Simulation summary

Task: estimate the hybrid DFT (HSE06) result for orthorhombic NaAl(CO3)F2 [Imma, No. 74].
Answer: calculated bandgap energy 6.80 eV